HSE12s gives cesium scandium sulfide (CsScS2) (P6_3/mmc) a calculated direct gap E_g,dir of 3.708 eV.